gaseous SiCl2(dmae), name: dichloro(2-dimethylaminoethoxo)silicon by ωB97M-V//ωB97X-D3(BJ) (remark: not checked against measurements) → adiabatic ionization energy 4.71 eV
gaseous Ru(iPrCp)2, name: bis(isopropylcyclopentadienyl)ruthenium by r²SCAN-D4//ωB97X-D3(BJ) (remark: not checked against measurements) → adiabatic ionization energy 6.82 eV
gaseous CuCl(OH), name: chloro(hydroxo)copper by B2GP-PLYP-D3(BJ)//ωB97X-D3(BJ) (remark: not checked against measurements; a ground state's spin is unsure; an electronic state is unsure) → adiabatic ionization energy 11.15 eV
gaseous (CH3)3CC(O)CHC(OH)C(CH2)(CH3)2 by ωB97M-V//ωB97X-D3(BJ) (remark: not checked against measurements) → adiabatic ionization energy (the cation is rearranged) 5.13 eV
gaseous InCl2(OSiH3), name: dichloro(siloxo)indium by CCSD(T)//ωB97X-D3(BJ) (remark: not checked against measurements; the ion is at best metastable) → adiabatic ionization energy 10.11 eV
gaseous AlHBr, name: bromohydridoaluminium by r²SCAN-D4//ωB97X-D3(BJ) → adiabatic ionization energy 7.46 eV
gaseous SeMe2, name: dimethylselenium by r²SCAN-D4//ωB97X-D3(BJ) (remark: not checked against measurements) → adiabatic ionization energy 8.13 eV
gaseous AlMe(nBu), name: butyl(methyl)aluminium by B2GP-PLYP-D3(BJ)//ωB97X-D3(BJ) → adiabatic ionization energy 5.62 eV
gaseous CrO2Me2, name: dimethyldioxochromium by CCSD(T)//ωB97X-D3(BJ) (remark: not checked against measurements; a large triples correction; spin-contaminated) → adiabatic ionization energy (the cation is rearranged) 8.58 eV
gaseous BN, name: boron mononitride by PBE0-D3(BJ)//ωB97X-D3(BJ) → adiabatic ionization energy 11.21 eV
gaseous SiHFBr, name: bromofluorosilyl radical by r²SCAN-D4//ωB97X-D3(BJ) → adiabatic ionization energy 8.06 eV
gaseous SbH(NH2), name: amidohydridoantimony by ωB97M-V//ωB97X-D3(BJ) (remark: not checked against measurements) → adiabatic ionization energy 7.25 eV
gaseous Ga(CF3)3, name: tris(trifluoromethyl)gallium by r²SCAN-D4//ωB97X-D3(BJ) (remark: not checked against measurements) → adiabatic ionization energy 9.98 eV, vertical electron affinity 1.51 eV, adiabatic electron affinity 2.35 eV, anion vertical detachment energy 3.37 eV
gaseous Co(OMe), name: methoxocobalt by B2GP-PLYP-D3(BJ)//ωB97X-D3(BJ) (remark: not checked against measurements; a ground state's spin is unsure) → adiabatic ionization energy 7.49 eV, vertical electron affinity 1.18 eV, adiabatic electron affinity 1.29 eV
gaseous BCl2(NEtMe), name: dichloro(ethylmethylamino)borane by ωB97M-V//ωB97X-D3(BJ) (remark: not checked against measurements) → adiabatic ionization energy 8.98 eV
gaseous SiH4, name: silane by B2GP-PLYP-D3(BJ)//ωB97X-D3(BJ) (remark: not checked against measurements) → adiabatic ionization energy (the cation is rearranged) 10.85 eV
gaseous Si(tBu)F, name: (tert-butyl)fluorosilicon by ωB97M-V//ωB97X-D3(BJ) (remark: not checked against measurements) → adiabatic ionization energy 8.01 eV
gaseous FeCpCl, name: chloro(cyclopentadienyl)iron by B2GP-PLYP-D3(BJ)//ωB97X-D3(BJ) (remark: not checked against measurements; a ground state's spin is unsure) → adiabatic ionization energy 8.57 eV
gaseous WF4(AsH3), name: (arsine)tetrafluorotungsten by ωB97M-V//ωB97X-D3(BJ) (remark: not checked against measurements) → adiabatic ionization energy 7.74 eV
gaseous (SiMeCl2)2, name: 1,1,2,2-tetrachloro-1,2-dimethyldisilane by r²SCAN-D4//ωB97X-D3(BJ) → adiabatic ionization energy 8.77 eV
gaseous Al(iBu)Cl2, name: dichloro(isobutyl)aluminium by r²SCAN-D4//ωB97X-D3(BJ) → adiabatic ionization energy 8.97 eV
gaseous ZrF3Cl, name: chlorotrifluorozirconium by r²SCAN-D4//ωB97X-D3(BJ) (remark: not checked against measurements) → adiabatic ionization energy 11.85 eV, adiabatic electron affinity 0.85 eV, anion vertical detachment energy 1.99 eV
gaseous CoMe(CO)2, name: dicarbonyl(methyl)cobalt by PBE0-D3(BJ)//ωB97X-D3(BJ) (remark: not checked against measurements; a ground state's spin is unsure) → adiabatic ionization energy 7.66 eV
gaseous CH3CHC(O)CH3 by ωB97M-V//ωB97X-D3(BJ) (remark: not checked against measurements) → adiabatic ionization energy (the cation is rearranged) 6.91 eV
gaseous AsH2I, name: iodoarsine by r²SCAN-D4//ωB97X-D3(BJ) (remark: not checked against measurements; the ion may have a lower form) → adiabatic ionization energy 9.19 eV
gaseous GaHMe2, name: hydridodimethylgallium by PBE0-D3(BJ)//ωB97X-D3(BJ) (remark: not checked against measurements) → adiabatic ionization energy 8.81 eV
gaseous ReS2, name: rhenium disulfide by CCSD(T)//ωB97X-D3(BJ) (remark: not checked against measurements; a ground state's spin is unsure) → adiabatic ionization energy 8.33 eV
gaseous Ga(NH2)3, name: triamidogallium by r²SCAN-D4//ωB97X-D3(BJ) (remark: not checked against measurements) → adiabatic ionization energy 8.46 eV
gaseous GaH3, name: gallium trihydride by ωB97M-V//ωB97X-D3(BJ) (remark: not checked against measurements) → adiabatic ionization energy (the cation is in loosely held pieces) 10.24 eV, vertical electron affinity 0.10 eV, adiabatic electron affinity 0.25 eV, anion vertical detachment energy 0.78 eV
gaseous HO2, name: hydroperoxyl radical by PBE0-D3(BJ)//ωB97X-D3(BJ) → adiabatic ionization energy 11.16 eV
gaseous ReO3Me, name: methyltrioxorhenium by ωB97M-V//ωB97X-D3(BJ) (remark: not checked against measurements) → adiabatic ionization energy (the cation is rearranged) 10.22 eV, vertical electron affinity 1.14 eV, adiabatic electron affinity 1.46 eV
gaseous CI, name: iodomethylidyne radical by ωB97M-V//ωB97X-D3(BJ) → adiabatic ionization energy 8.55 eV